Simulation summary

CuAu-ordered GaAs₀.₅P₀.₅ by GFN1-xTB (tight binding) → mixing enthalpy with respect to F4̄3m GaAs and F4̄3m GaP -20.54 meV atom⁻¹